DFT results

α-SnO (P4/nmm), interstitial Cl; HSE06; r<sub>min</sub>(Cl–Sn), charge state q = +1: 2.32 Å